r2SCAN+rVV10 predicts that a film of Ni3Se2 (10-11) (R32) on Ar (100) (Fm-3m) has a minimum distance across the interface d_min of 3.31 Å and a dipole potential step across the interface of 0.28 eV.

r2SCAN+rVV10 gives a film of PtTe2 (0001) (P-3m1) on Ti2O3 (0001) (R-3c) a minimum distance across the interface d_min of 2.65 Å.

r2SCAN+rVV10 predicts that a film of Cu3Al (001) (Pmmn) on SrCaSn (001) (Pnma) has a minimum distance across the interface d_min of 2.68 Å and a dipole potential step across the interface of 2.12 eV.

r2SCAN+rVV10 gives I4/m Nb5Te4(100) on Fdd2 Au2O3(010) a minimum distance across the interface d_min of 1.80 Å and a dipole potential step across the interface of -2.24 eV.

r2SCAN+rVV10 predicts that a film of NiSi2 (111) (Fm-3m) on CaZn2As2 (0001) (P-3m1) has a minimum distance across the interface d_min of 2.38 Å and a dipole potential step across the interface of 0.03 eV.

r2SCAN+rVV10 predicts that a film of ZrN (100) (Fm-3m) on TlSbTe2 (10-14) (R-3m) has a minimum distance across the interface d_min of 2.96 Å and a dipole potential step across the interface of -1.98 eV.

r2SCAN+rVV10 predicts that P-62m Pd2Si(0001) on P63/mmc MoS2(0001) has a minimum distance across the interface d_min of 2.37 Å and a dipole potential step across the interface of -0.11 eV.

r2SCAN+rVV10 predicts that a film of MnPS3 (001) (C2/m) on C (100) (Fd-3m) has a minimum distance across the interface d_min of 3.24 Å.

r2SCAN+rVV10 predicts that a film of La (0001) (P6_3/mmc) on Sc2O2S (0001) (P6_3/mmc) has a minimum distance across the interface d_min of 2.44 Å and a dipole potential step across the interface of 0.38 eV.

r2SCAN+rVV10 predicts that a film of TaB2 (10-11) (P6/mmm) on Ba5Sb4 (201) (Cmce) has a minimum distance across the interface d_min of 2.22 Å and a dipole potential step across the interface of 1.73 eV.

r2SCAN+rVV10 predicts that a film of In (101) (I4/mmm) on GeO2 (10-10) (P3_121) has a minimum distance across the interface d_min of 2.20 Å and a dipole potential step across the interface of -2.14 eV.

r2SCAN+rVV10 predicts that a film of Zn (0001) (P6_3/mmc) on ZnP2 (001) (P4_32_12) has a minimum distance across the interface d_min of 2.37 Å and a dipole potential step across the interface of 0.05 eV.

r2SCAN+rVV10 gives a film of ThSe (100) (Fm-3m) on KAuO2 (010) (Pmmm) a minimum distance across the interface d_min of 3.20 Å and a dipole potential step across the interface of 0.48 eV.

r2SCAN+rVV10 gives a film of TiAl3 (112) (I4/mmm) on ZrO2 (100) (P4_2/nmc) a minimum distance across the interface d_min of 1.95 Å and a dipole potential step across the interface of 1.59 eV.

r2SCAN+rVV10 predicts that P63/mmc Be(0001) on F-43m HfPdSn(110) has a minimum distance across the interface d_min of 2.34 Å and a dipole potential step across the interface of 1.25 eV.

r2SCAN+rVV10 predicts that a film of YGe (001) (Cmcm) on AgCl (100) (Fm-3m) has a minimum distance across the interface d_min of 2.60 Å and a dipole potential step across the interface of -0.73 eV.